DFT results

formula & theory & ideal work of separation [J/m^2] & shortest nearest-neighbour distance across the interface [Å] & interface dipole (ID) [eV] \\
\hline
P212121 GeF2(100) on Pca21 ZrO2(100) & r2SCAN+rVV10 & 0.910 & 1.89 & 0.128 \\